Simulation summary

According to optB88-vdW//rev-vdW-DF2, atomic H adsorbed on Al/Ni-terminated NiAl(110) precovered with 2.4 acac per nm² (1.64 nm² cell, acac: acetylacetonate) (remark: the same calculation in rev-vdW-DF2 missed its lab check on clean surfaces; the layer rearranges into a lower form than its reference) has an energy of formation from H2(g) of -0.35 eV. At the r2SCAN-D4/SMD//B3LYP-D4 level, the aqueous cleavage of the Si-N bond of Si(NH2)2-NH in the ring Si(NH2)2NH(SiH2NH)3 (a cluster model of silicon nitride) by HF with H3O⁺ (3 further explicit waters, etchant at 1 mol/L, its parts already together, associative path) (remark: this method missed its lab check) shows a ΔG(separated reactants → reactant complex) at 25 °C of -31.8 kJ mol⁻¹, a Gibbs free energy of the first transition state (Si-O bond formation) relative to the separated reactants at 25 °C of -14.6 kJ mol⁻¹, a Gibbs energy change from the separated reactants to the first intermediate (adduct) at 25 °C of -45.6 kJ mol⁻¹, a Gibbs free energy change from the isolated reactants to the second transition state (involving 2 H transfers) at 25 °C of -41.0 kJ mol⁻¹, a ΔG(separated reactants → adduct Int2) at 25 °C of -75.9 kJ mol⁻¹ and a ΔG‡ of TS3 (step with 3 H transfers) with respect to the separated reactants at 25 °C of -55.0 kJ mol⁻¹. At the ωB97M-V//ωB97X-D3(BJ) level, the post-reaction complex of the ligand exchange MoO2Br2 + In(CH3)3 → MoO2(CH3)Br + In(CH3)2Br in the gas phase (spin multiplicity 1) (remark: not checked against measurements) shows a ΔH_298 with respect to the isolated reactants of -117.9 kJ mol⁻¹. According to DD-PBE0 on HSE06 geometries, an indium–niobium defect pair (In_{Hf}–Nb_{Hf}) in monoclinic HfO2 (charge -1, spin 1/2, about C1 symmetry, nucleus: Hf with 7 O at 2.03 to 2.25 Å, 3.42 Å from the atom with the most spin) has a ∫(ρ↑ − ρ↓) dV over the atom's Voronoi cell of 0.007 electrons. At the DD-r2SCAN level, a rhodium-for-germanium substitution in rutile GeO2 in #136 (minimum-energy configuration at every charge state) (remark: the supercell may bias an open shell's anisotropy; not checked against measurements) shows a change in formation energy per unit tensile biaxial strain in the (001) plane for charge state +1 with the Fermi level at the valence band maximum of -36 meV/% and a slope of defect formation energy vs. tensile strain, uniaxial stress along [100], charge +1, Fermi level at the valence band edge of -10 meV/%. According to HSE06, a strontium-for-hafnium substitution in ordered Hf0.5Zr0.5O2 in #7 (polar orthorhombic phase, Hf and Zr in alternate (001) planes, charge -1, spin 1/2, about C1 symmetry, nucleus: O with 2 Hf at 2.04 to 2.14 Å and 1 Zr at 2.16 Å, 4.56 Å from the atom with the most spin) (remark: this charge is never the stable one) has a ¹⁷O A-tensor eigenvalue of smallest magnitude of 0.04 MHz, a ¹⁷O principal hyperfine coupling constant (middle by magnitude) of 0.13 MHz, a largest-magnitude principal value of the ¹⁷O hyperfine tensor of -8.07 MHz and an A_iso^core(¹⁷O) of 2.20 MHz. According to HSE06, F on O's site next to N on O's site in rutile SnO2 in P42/mnm (charge +1, spin 1/2, about C2v symmetry, nucleus: Sn with 4 O at 2.01 to 2.05 Å, 1 N at 2.09 Å and 1 F at 2.24 Å, 2.09 Å from the atom with the most spin, mean of 2 alike) has a ∫(ρ↑ − ρ↓) dV over the atom's Voronoi cell of -0.007 electrons, an integrated s spin density inside the atomic PAW sphere of -0.009 electrons, an atomic p spin population ρp (PAW sphere) of -0.010 electrons, an atomic d spin population ρd (PAW sphere) of 0.003 electrons and a f-projected spin magnetization within the atom's PAW sphere of 0.004 electrons. At the transition-state theory on RPBE with r2SCAN+rVV10's prefactor level, an isolated Ti adatom on strained Au(111) (in-plane εxx = εyy = −3%) (remark: not checked against measurements; the search for paths was incomplete; a lower site may have been missed; the adatom is metastable, as it's lower once it enters or rearranges the surface; only a scale, as the barrier is under 3 kT) shows an adatom hop rate per path along the easy diffusion direction at 25 °C of 1.4e+11 s⁻¹, an adatom hop rate per path along the easy diffusion direction at 100 °C of 2.5e+11 s⁻¹, an adatom hop rate per path along the easy diffusion direction at 250 °C of 5e+11 s⁻¹ and an adatom hop rate per path along the easy diffusion direction at 400 °C of 7.3e+11 s⁻¹. At the HISS level, a normal Si–Si bond in the vicinity of the Si0.75Ge0.25(001)/SiO2 interface (Si0.75Ge0.25 at the in-plane lattice constant of Si) (1.5 Å into the Si0.75Ge0.25 from interface 1, total charge 0, reaction: Si-Si + H2O → Si-OH + H-Si) (remark: one path at one site in one model; a route with other bond changes is lower; more than one step, with one saddle converged; HSE06 and r2SCAN have different tops; not checked against measurements) shows an ETS relative to neutral site + H2O(g) of 3.03 eV. According to LAK on r2SCAN geometries, bulk CdTe (F-43m) in which 1.56% of the tellurium sites are occupied by antimony (impurity density 2.3×10²⁰ cm⁻³) (neutral dopant repeated periodically, cell clamped at the dopant-free r2SCAN+rVV10 lattice, SO coupling ignored) (remark: not checked against measurements; its carriers are neither clearly free nor bound) has a valence-band velocity renormalisation factor relative to the pristine band, unfolded, at one hole per dopant of 0.81, a spectral weight retained by the unfolded valence band at the level one hole per dopant would reach of 57 %, a Sb orbital weight in the valence band at EF for one hole per dopant of 18 % and a share of the band on the replaced atom before doping, valence band, at the level that one hole per dopant would reach of 1.3 %. According to r2SCAN+rVV10, the band of the symmetric Si-Cl stretch of Cl bonded to Si (mixed with the skeletal bend at SiH bonded to two Cl and N; one mode per cell) at the reacting site after the step N-H* + SiHCl3 → N-SiHCl2* + HCl on β-Si3N4(0001) surface terminated with 6.0 NH2 and 6.0 NH per nm² (cell covering 1.5 square nanometres) (remark: not checked against measurements; the product may have lower forms; less sure, as it couples to atoms that were held) has an out-of-plane IR intensity per cell of 17 km/mol. According to LAK + Landauer transport, F interstitial at the asymmetric Σ75 (3 -4 0)/(2 -11 10) grain boundary in bcc Mo (52.2°) (rank 92 among 129 sites, lowest MLIP energy first, solute density 0.67 nm⁻²) (remark: the same calculation in r2SCAN missed its lab check on pure metals' clean boundaries) has a solute contribution to the specific grain boundary resistance of 0.086 fΩ m², a resistance–area product (RA) of 1.08 fΩ m², an average electron reflection coefficient, incident from the (3 -4 0) grain of 55.6 %, an average electron reflection coefficient, incident from the (2 -11 10) grain of 54.9 % and an area-normalized Landauer conductance of 0.5089 ×10¹⁵ S/m².